Computed values

monoclinic Al6AsP4Sb [Cm]; LAK (remark: doubtful: it includes the strain energy of another functional's geometry); alloy formation enthalpy from the Imm2 parent compounds Al3P2As and Al3P2Sb 7.427 meV atom⁻¹